Calculated properties

Q: What does PBEsol ΔSCF on r2SCAN+rVV10 geometries give for a C atom (bonded to H, 2 C and Zr; one of 5 alike) of intact adsorbed ZrCp(NMe2)3 on clean monoclinic HfO2(-111) slab (coverage 0.76 per nm²) (remark: not checked against measurements)?
A: The core-level C 1s binding-energy shift (relative to C bonded to H, 2 C and Zr in gaseous ZrCp(NMe2)3) is -0.06 eV.

Q: What does r2SCAN ΔSCF on HSE06 geometries give for a C atom (bonded to 1 C at 1.31 Å and 2 Si at 1.83 Å; bonded to the added C; 6.0 Å into the 4H-SiC from the interface at the Si face (0001) of 4H-SiC) at interstitial C (charge +1; spin moment 1 μB; 6.8 Å into the 4H-SiC from the interface at the Si face (0001) of 4H-SiC) in a stack of SiO2 on the {0001} faces of 4H-SiC (remark: atoms' shifts narrowly missed their lab check; one small model of the interface; the mean of any spin-split line)?
A: The core-level C 1s binding-energy shift (relative to the same atom without the defect) is 0.83 eV.

Task: estimate the RPBE ΔSCF on r2SCAN+rVV10 geometries result for a C atom (bonded to 2 C, and to 3 Cu of the surface; one of 2 alike) of intact adsorbed 3-hexyne on clean Cu(111) surface (coverage 0.67 per nm²) (remark: not checked against measurements).
Answer: core-level C 1s binding-energy shift (relative to C bonded to 2 C in gaseous hexyne, after adding the adsorbate-free surface's work function) -1.36 eV

Task: estimate the PBEsol ΔSCF on r2SCAN+rVV10 geometries result for a C atom (bonded to 3 H and C; 2.7 Å above the adsorbate-free surface's top heavy atom) of intact adsorbed AlEt3 on clean Co(0001) surface (coverage 1.19 per nm²) (remark: not checked against measurements; partly dissociated, with a bond stretched by over 18%; at best metastable, as a reacted form is lower).
Answer: core-level C 1s binding-energy shift (relative to C bonded to 3 H and C in gaseous AlEt3, after adding the adsorbate-free surface's work function) -0.96 eV

Q: What does HSE06 ΔSCF on r2SCAN+rVV10 geometries give for a C atom (bonded to 3 H and N; one of 8 alike) of intact adsorbed Hf(NMe2)4 on La2O3(0001) (hexagonal phase, clean surface) (coverage 0.83 per nm²) (remark: not checked against measurements; a little less sure, as it converged slowly)?
A: The core-level C 1s binding-energy shift (relative to C bonded to 3 H and N in gaseous Hf(NMe2)4, a mean over 8 such atoms) is -0.82 eV.

Task: estimate the PBEsol ΔSCF on r2SCAN+rVV10 geometries result for a C atom (bonded to 3 F, and to Ti of the surface) of intact adsorbed CF3 on bare, unpassivated (100) TiN (coverage 0.86 per nm²) (remark: not checked against measurements).
Answer: core-level C 1s binding-energy shift (relative to C bonded to 4 H in gaseous CH4, after adding the adsorbate-free surface's work function) 1.55 eV

Task: estimate the r2SCAN ΔSCF on r2SCAN+rVV10 geometries result for a C atom (bonded to 3 H and C; one of 2 alike) of intact adsorbed ZnEt2 on clean NiSi(010) (Pnma setting, b the shortest axis) (coverage 0.44 per nm²) (remark: not checked against measurements; the thin slab distorts; the surface is metastable, as it has a lower form; at best metastable, as a reacted form is lower).
Answer: core-level C 1s binding-energy shift (relative to C bonded to 3 H and C in gaseous ZnEt2, after adding the adsorbate-free surface's work function) -1.60 eV, initial-state part of the C 1s shift (relative to C bonded to 3 H and C in gaseous ZnEt2, after adding the adsorbate-free surface's work function) 0.55 eV and final-state (screening) part of the C 1s shift (relative to C bonded to 3 H and C in gaseous ZnEt2, after adding the adsorbate-free surface's work function) -2.15 eV

Task: estimate the PBEsol ΔSCF on r2SCAN+rVV10 geometries result for a C atom (in a molecule with no bond to the surface; bonded to H, 2 C and Ru; one of 8 alike) of intact adsorbed Ru(EtCp)2 on hydroxylated (0001) surface of α-Al2O3 with a bridging OH density of 15.3 nm⁻² (coverage 0.73 per nm²) (remark: not checked against measurements).
Answer: core-level C 1s binding-energy shift (relative to C bonded to H, 2 C and Ru in gaseous Ru(EtCp)2, a mean over 8 such atoms) -0.97 eV